Calculated properties

| compound | symmetry | system | method | remark | result |
|---|---|---|---|---|---|
| NH2/H-terminated GaN(10-10) (one NH2 on each surface Ga, one H on each surface N) | - | band of the rock of NH2 bonded to Ga (the lower in wavenumber of 2 such; one mode per cell) at the reacting site after the step N-H* + HfCl4 → N-HfCl3* + HCl, cell covering 1.0 square nanometres | rev-vdW-DF2 | the product may have lower forms | harmonic wavenumber 788 cm-1 |
| alpha-quartz SiO2 | P3221 | P on Si's site next to S on O's site, charge 0, spin 1/2, about C1 symmetry, nucleus: Si with 4 O at 1.61 to 1.63 Å, 3.09 Å from the atom with the most spin | DD-PBE0 on HSE06 geometries | this charge is never the stable one; the isotropic part lacks core polarization | isotropic ²⁹Si hyperfine coupling a -14.6 MHz; axial ²⁹Si hyperfine coupling b (A∥ = a + 2b) -0.97 MHz |
| one H atom captured in an O vacancy in a-GaSnZnO_x (Ga:Sn:Zn = 1:2:4) | - | - | DD-PBE0 | a learned potential made the glass; not checked against measurements | standard deviation over sites of the reaction energy per H of filling the vacancy from H2 gas (charge 0 when empty and +1 when filled, Fermi level at the conduction band minimum) 0.33 eV; standard deviation over sites of the reaction energy per H of filling the vacancy from H2 gas (charge +2 when empty and +1 when filled, Fermi level at the conduction band minimum) 0.38 eV |
| cubic BN | - | Co on the B site, charge 0, spin 1, about Cs symmetry, nucleus: N with 3 B at 1.51 to 1.55 Å and 1 Co at 1.77 Å, 1.77 Å from the atom with the most spin | HSE06 hybrid DFT | - | isotropic ¹⁴N hyperfine coupling a 0.72 MHz; axial ¹⁴N hyperfine coupling b (A∥ = a + 2b) -1.43 MHz; net spin on the atom (in its Voronoi cell) 0.011 electrons; net p spin on the atom (in its PAW sphere) -0.002 electrons |
| dissociative electron attachment to gas-phase Ru(CO)4(py) yielding Ru(CO)4⁻ and pyridine | - | py: pyridine | B2GP-PLYP-D3(BJ)//ωB97X-D3(BJ) | not checked against measurements | thermochemical threshold energy at 0 K -0.79 eV |
| monoclinic ZrO2 | - | complex formed by N on the O site and F on the O site, charge +1, spin 1/2, on the O site with 3 Zr at a mean 2.09 Å and the O site with 3 Zr at a mean 2.09 Å, about C1 symmetry, nucleus: F with 3 Zr at 2.17 to 2.35 Å, part of the defect, 2.6 Å from the atom with the most spin | PBEsol on HSE06 geometries | this charge is never the stable one; in a test radical the isotropic part was over 25% off the all-electron value | isotropic ¹⁹F hyperfine coupling a -7.80 MHz; axial ¹⁹F hyperfine coupling b (A∥ = a + 2b) -2.73 MHz |
| the reaction H2O* → OH* + H* on Ir(111) precovered with 2.9 PF3 per nm² | - | 1.03 nm² cell | RPBE//rev-vdW-DF2 | any barrier to entering the layer is left out | energy of the transition state relative to the gas-phase reactant 0.91 eV |
| amorphous In-Zn oxide (In:Zn = 1:5) | - | O atom (of a hydroxyl; neighbours Zn at 1.91 Å (which has 4 O), Zn at 1.94 Å (4 O), Zn at 2.13 Å (5 O); H at 0.994 Å; 0.99 Å from the defect) at interstitial H (charge -1; as a hydroxyl; nearest metals Zn at 2.0 Å, Zn at 2.3 Å, Zn at 2.5 Å, Zn at 2.5 Å and Zn at 2.8 Å) | HSE06 on r²SCAN geometries | such values missed their lab check; a learned potential made the glass; it may ionize in a larger cell; metals trap two of the electrons, and in HSE06 such forms are almost never as stable as charge +1; the sign means little, as η is near 1 | quadrupole coupling C_Q of ¹⁷O -4.65 MHz; field-gradient asymmetry η 0.91 |